Compound; Space group; Case; Method; Result; measured
crystalline borazine (B₃N₃H₆); -; -; the Bethe-Salpeter equation (on r²SCAN's bands); "binding energy of the lowest singlet exciton by the Bethe-Salpeter equation 2.335 eV; height of the first bright exciton above the lowest singlet 693 meV; separation of the lowest singlet from the first that isn't dark 0.000 meV; total oscillator strength of the first bright exciton 0.13 per nm³; best-polarised oscillator strength of the first bright exciton 0.4 per nm³; height of the lowest singlet exciton above the lowest triplet 302.0 meV"; -
NaCdPO4; Pnma; gap: G0W0; the Bethe-Salpeter equation (on r²SCAN's bands); "binding energy of the lowest singlet exciton by the Bethe-Salpeter equation 0.723 eV; separation of the lowest singlet from the first that isn't dark 503 meV; height of the lowest singlet exciton above the lowest triplet 91.6 meV"; -
BPH4; Pmma; -; the Bethe-Salpeter equation (on r²SCAN's bands); "binding energy of the lowest singlet exciton by the Bethe-Salpeter equation 0.948 eV; height of the first bright exciton above the lowest singlet 31 meV; separation of the lowest singlet from the first that isn't dark 31 meV; total oscillator strength of the first bright exciton 11.88 per nm³; best-polarised oscillator strength of the first bright exciton 35.6 per nm³; height of the lowest singlet exciton above the lowest triplet 306.3 meV"; -
Na3Mg3Sc3TeSe8; Cm; gap: G0W0; the Bethe-Salpeter equation (on r²SCAN's bands); "binding energy of the lowest singlet exciton by the Bethe-Salpeter equation 0.364 eV; total oscillator strength of the first bright exciton 1.94 per nm³; best-polarised oscillator strength of the first bright exciton 2.9 per nm³; height of the lowest singlet exciton above the lowest triplet 24.6 meV"; -
triclinic Ca₃YCoHf₅Ti₆O₂₈; P1, no. 1; -; the Bethe-Salpeter equation (on r²SCAN's bands); "binding energy of the lowest singlet exciton by the Bethe-Salpeter equation 1.702 eV; separation of the lowest singlet from the first that isn't dark 93 meV; height of the lowest singlet exciton above the lowest triplet 649.6 meV"; -
(NH4)6Zn6RhF21; R-3; -; the Bethe-Salpeter equation (on r²SCAN's bands); "binding energy of the lowest singlet exciton by the Bethe-Salpeter equation 4.040 eV; separation of the lowest singlet from the first that isn't dark 3451 meV; height of the lowest singlet exciton above the lowest triplet 589.2 meV"; -
monoclinic KCa₃GaAl₂Ge₃O₁₄; Cm, no. 8; gap: G0W0; the Bethe-Salpeter equation (on r²SCAN's bands); "binding energy of the lowest singlet exciton by the Bethe-Salpeter equation 0.720 eV; height of the first bright exciton above the lowest singlet 0.000 meV; separation of the lowest singlet from the first that isn't dark 0.000 meV; total oscillator strength of the first bright exciton 0.24 per nm³; best-polarised oscillator strength of the first bright exciton 0.7 per nm³; height of the lowest singlet exciton above the lowest triplet 171.2 meV"; -
Ba2Pb(TeO3)3; P3; -; the Bethe-Salpeter equation (on r²SCAN's bands); "binding energy of the lowest singlet exciton by the Bethe-Salpeter equation 0.242 eV; height of the first bright exciton above the lowest singlet 0.000 meV; separation of the lowest singlet from the first that isn't dark 0.000 meV; total oscillator strength of the first bright exciton 0.73 per nm³; best-polarised oscillator strength of the first bright exciton 1.1 per nm³; height of the lowest singlet exciton above the lowest triplet 86.7 meV"; -
triclinic Ca₇Ge₄Cl₂₈; P1̄, no. 2; gap: G0W0; the Bethe-Salpeter equation (on r²SCAN's bands); "binding energy of the lowest singlet exciton by the Bethe-Salpeter equation 1.975 eV; height of the first bright exciton above the lowest singlet 87 meV; separation of the lowest singlet from the first that isn't dark 87 meV; total oscillator strength of the first bright exciton 0.30 per nm³; best-polarised oscillator strength of the first bright exciton 0.9 per nm³; height of the lowest singlet exciton above the lowest triplet 865.0 meV"; -
monoclinic CsTaI₆; C2/c, no. 15; -; the Bethe-Salpeter equation (on r²SCAN's bands); "binding energy of the lowest singlet exciton by the Bethe-Salpeter equation 0.353 eV; height of the first bright exciton above the lowest singlet 47 meV; separation of the lowest singlet from the first that isn't dark 47 meV; total oscillator strength of the first bright exciton 0.17 per nm³; best-polarised oscillator strength of the first bright exciton 0.5 per nm³; height of the lowest singlet exciton above the lowest triplet 138.7 meV"; -
monoclinic Dy₂O₃; C2/m, no. 12; -; the Bethe-Salpeter equation (on r²SCAN's bands); "binding energy of the lowest singlet exciton by the Bethe-Salpeter equation 0.685 eV; height of the lowest singlet exciton above the lowest triplet 44.8 meV; best-polarised oscillator strength of the first bright exciton 0.5 per nm³; total oscillator strength of the first bright exciton 0.15 per nm³; separation of the lowest singlet from the first that isn't dark 42 meV; height of the first bright exciton above the lowest singlet 170 meV"; -
cubic BaZrO₃; Pm3̄m, no. 221; -; the Bethe-Salpeter equation (on r²SCAN's bands); "binding energy of the lowest singlet exciton by the Bethe-Salpeter equation 0.346 eV; height of the first bright exciton above the lowest singlet 19 meV; separation of the lowest singlet from the first that isn't dark 19 meV; total oscillator strength of the first bright exciton 2.23 per nm³; best-polarised oscillator strength of the first bright exciton 2.2 per nm³; height of the lowest singlet exciton above the lowest triplet 23.9 meV"; -
monoclinic NdAsO₄; P2₁/c, no. 14; -; the Bethe-Salpeter equation (on r²SCAN's bands); "binding energy of the lowest singlet exciton by the Bethe-Salpeter equation 0.765 eV; height of the lowest singlet exciton above the lowest triplet 386.9 meV; best-polarised oscillator strength of the first bright exciton 0.3 per nm³; total oscillator strength of the first bright exciton 0.10 per nm³; separation of the lowest singlet from the first that isn't dark 0.000 meV; height of the first bright exciton above the lowest singlet 0.000 meV"; -
tetragonal SrWO₄; I4₁/amd, no. 141; gap: G0W0; the Bethe-Salpeter equation (on r²SCAN's bands); "binding energy of the lowest singlet exciton by the Bethe-Salpeter equation 2.136 eV; height of the first bright exciton above the lowest singlet 301 meV; separation of the lowest singlet from the first that isn't dark 88 meV; total oscillator strength of the first bright exciton 0.60 per nm³; best-polarised oscillator strength of the first bright exciton 1.8 per nm³; height of the lowest singlet exciton above the lowest triplet 593.9 meV"; -
monoclinic B₄O₃N₂; P2₁/m, no. 11; -; the Bethe-Salpeter equation (on r²SCAN's bands); "binding energy of the lowest singlet exciton by the Bethe-Salpeter equation 1.228 eV; height of the first bright exciton above the lowest singlet 89 meV; separation of the lowest singlet from the first that isn't dark 89 meV; total oscillator strength of the first bright exciton 6.63 per nm³; best-polarised oscillator strength of the first bright exciton 19.9 per nm³; height of the lowest singlet exciton above the lowest triplet 192.1 meV"; -
monoclinic CaTiGeO₅; C2/c, no. 15; -; the Bethe-Salpeter equation (on r²SCAN's bands); "binding energy of the lowest singlet exciton by the Bethe-Salpeter equation 0.882 eV; height of the first bright exciton above the lowest singlet 0.000 meV; separation of the lowest singlet from the first that isn't dark 0.000 meV; total oscillator strength of the first bright exciton 2.17 per nm³; best-polarised oscillator strength of the first bright exciton 6.5 per nm³; height of the lowest singlet exciton above the lowest triplet 198.2 meV"; -
triclinic RhTa₉O₂₄; P1, no. 1; -; the Bethe-Salpeter equation (on r²SCAN's bands); "binding energy of the lowest singlet exciton by the Bethe-Salpeter equation 1.335 eV; separation of the lowest singlet from the first that isn't dark 931 meV; height of the lowest singlet exciton above the lowest triplet 445.3 meV"; -
CsSbH; C2/m; -; the Bethe-Salpeter equation (on r²SCAN's bands); "binding energy of the lowest singlet exciton by the Bethe-Salpeter equation 0.923 eV; height of the first bright exciton above the lowest singlet 588 meV; separation of the lowest singlet from the first that isn't dark 0.000 meV; height of the lowest singlet exciton above the lowest triplet 374.7 meV"; -
cubic TiO₂; Pn3̄m, no. 224; -; the Bethe-Salpeter equation (on r²SCAN's bands); "binding energy of the lowest singlet exciton by the Bethe-Salpeter equation 0.509 eV; height of the lowest singlet exciton above the lowest triplet 74.2 meV; best-polarised oscillator strength of the first bright exciton 11.5 per nm³; total oscillator strength of the first bright exciton 11.47 per nm³; separation of the lowest singlet from the first that isn't dark 0.000 meV; height of the first bright exciton above the lowest singlet 0.000 meV"; TiO2 (rutile, P42/mnm): exciton binding energy = 6 meV
orthorhombic KAlH₄; Pnma, no. 62; -; the Bethe-Salpeter equation (on r²SCAN's bands); "binding energy of the lowest singlet exciton by the Bethe-Salpeter equation 1.272 eV; height of the first bright exciton above the lowest singlet 89 meV; separation of the lowest singlet from the first that isn't dark 89 meV; total oscillator strength of the first bright exciton 2.44 per nm³; best-polarised oscillator strength of the first bright exciton 7.3 per nm³; height of the lowest singlet exciton above the lowest triplet 510.6 meV"; -
monoclinic YScO₂(O₂); Cm, no. 8; -; the Bethe-Salpeter equation (on r²SCAN's bands); "binding energy of the lowest singlet exciton by the Bethe-Salpeter equation 1.253 eV; height of the lowest singlet exciton above the lowest triplet 960.1 meV; best-polarised oscillator strength of the first bright exciton 0.7 per nm³; total oscillator strength of the first bright exciton 0.23 per nm³; separation of the lowest singlet from the first that isn't dark 0.000 meV; height of the first bright exciton above the lowest singlet 0.000 meV"; -
(B3P4H16)(BF4); P21/m; -; the Bethe-Salpeter equation (on r²SCAN's bands); "binding energy of the lowest singlet exciton by the Bethe-Salpeter equation 1.576 eV; height of the lowest singlet exciton above the lowest triplet 575.4 meV; best-polarised oscillator strength of the first bright exciton 15.2 per nm³; total oscillator strength of the first bright exciton 5.05 per nm³; separation of the lowest singlet from the first that isn't dark 0.000 meV; height of the first bright exciton above the lowest singlet 0.000 meV"; -
SnSO4; P-1; -; the Bethe-Salpeter equation (on r²SCAN's bands); "binding energy of the lowest singlet exciton by the Bethe-Salpeter equation 0.500 eV; height of the lowest singlet exciton above the lowest triplet 593.2 meV; best-polarised oscillator strength of the first bright exciton 8.6 per nm³; total oscillator strength of the first bright exciton 2.87 per nm³; separation of the lowest singlet from the first that isn't dark 78 meV; height of the first bright exciton above the lowest singlet 78 meV"; -
orthorhombic GeSe₂; Fdd2, no. 43; -; the Bethe-Salpeter equation (on r²SCAN's bands); "binding energy of the lowest singlet exciton by the Bethe-Salpeter equation 0.335 eV; height of the lowest singlet exciton above the lowest triplet 135.8 meV; best-polarised oscillator strength of the first bright exciton 0.5 per nm³; total oscillator strength of the first bright exciton 0.18 per nm³; separation of the lowest singlet from the first that isn't dark 0.000 meV; height of the first bright exciton above the lowest singlet 211 meV"; -